* chalcopyrite-type silver iron sulfide: r2SCAN meta-GGA highest mode slope 7.9 cm-1/GPa, highest mode Gruneisen parameter 1.42, least Gruneisen parameter of modes from 50 cm-1 -0.4, bulk modulus 66 GPa
* BaGa4O7 (Pmn21): r2SCAN meta-GGA vibrational free energy (50 K) 66 meV/atom, vibrational free energy (100 K) 63 meV/atom, vibrational free energy (200 K) 51 meV/atom, vibrational free energy (298 K) 32 meV/atom, vibrational free energy (600 K) -64 meV/atom, vibrational free energy (1000 K) -245 meV/atom